Calculated properties

formula & symmetry & system & method & remark & result \\
\hline
monoclinic HfO2 & P21/c & W on Hf's site next to a vacancy of O, on the O site with 3 Hf neighbours at a mean 2.08 Å, net spin 1 μB at charge +3 and 2 μB at charge +2 & HISS & the spin is unsure; the pair isn't bound at some charges; the host also self-traps holes; such barriers missed their lab check, and real ones can be far lower & classical capture barrier from the configuration-coordinate curves (hole capture at charge +2) 1.08 eV; Marcus capture barrier (hole capture at charge +2) 1.01 eV \\
quartz-type germania & - & V_O defect, net spin moment: 0 μB for charge +2, 1 μB for charge +1 & HISS & one charge is never the lowest (negative U); one vibration describes it poorly; an unsure charge correction; the carrier changes its orbital on the way; from an extrapolated curve; such barriers missed their lab check, and real ones can be far lower & classical capture barrier from the configuration-coordinate curves (electron capture at charge +2) 0.38 eV \\
zinc-blende ZnSe & F-43m, No. 216 & H_i defect, net spin moment: 1 μB for charge 0, 0 μB for charge -1 & r2SCAN & one charge is never the lowest (negative U); one vibration describes it poorly; such barriers missed their lab check, and real ones can be far lower & classical capture barrier from the configuration-coordinate curves (electron capture at charge 0) 0.00 eV \\
rutile titania & - & Os_Ti defect, net spin moment: 1 μB for charge +3, 2 μB for charge +2 & DD-r2SCAN & depends on the cell's size; the host also self-traps holes; such barriers missed their lab check, and real ones can be far lower & classical capture barrier from the configuration-coordinate curves (hole capture at charge +2) 0.07 eV; Marcus capture barrier (hole capture at charge +2) 0.07 eV \\
4H-silicon carbide & - & As_Si–Sc_Si pair, hk configuration on Si sites, total magnetic moment 1 μ_B for q = +1 and 0 μ_B for q = 0 & r2SCAN & one charge would lose its carrier to a band; such barriers missed their lab check, and real ones can be far lower & classical capture barrier from the configuration-coordinate curves (hole capture at charge 0) 0.08 eV; Marcus capture barrier (hole capture at charge 0) 0.08 eV \\
bixbyite indium(III) oxide & - & Sn_In–V_O pair, at the In site with 6 O neighbors (average distance 2.19 Å), spin moment 0 μB in the +3 charge state and 1 μB in the +2 charge state & r2SCAN & one charge is never the lowest (negative U); the pair isn't bound at some charges; from an extrapolated curve; such barriers missed their lab check, and real ones can be far lower & classical capture barrier from the configuration-coordinate curves (electron capture at charge +3) 0.00 eV; Marcus capture barrier (electron capture at charge +3) 0.01 eV \\
zinc-blende ZnS & - & Cr_Zn defect, net spin moment: 3 μB for charge +1, 4 μB for charge 0 & r2SCAN & from an extrapolated curve; such barriers missed their lab check, and real ones can be far lower & classical capture barrier from the configuration-coordinate curves (electron capture at charge +1) 1.52 eV; classical capture barrier from the configuration-coordinate curves (hole capture at charge 0) 0.12 eV \\
wurtzite gallium(III) nitride & - & Ge_Ga–N_i pair, net spin moment: 2 μB for charge +2, 1 μB for charge +1 & HISS & the pair isn't bound at some charges; from an extrapolated curve; such barriers missed their lab check, and real ones can be far lower & classical capture barrier from the configuration-coordinate curves (electron capture at charge +2) 0.68 eV \\